{"compound": "amorphous InGaZnO4 of low density (5.24 g/cm³)", "system": "In atom (bonded to 5 O; 3.61 Å from the defect) at an O vacancy holding one H (charge -1; as H on metal; the missing O was bonded to 1 In, 1 Ga and 1 Zn; nearest metals Ga at 1.7 Å, Zn at 1.9 Å, Zn at 2.9 Å, In at 3.2 Å and In at 3.6 Å)", "method": "HSE06 on r²SCAN geometries", "remark": "such values missed their lab check, which had only other elements; a learned potential made the glass; it may ionize in a larger cell; metals trap two of the electrons, and in HSE06 such forms are almost never as stable as charge +1", "quadrupole coupling C_Q of ¹¹⁵In [MHz]": 243}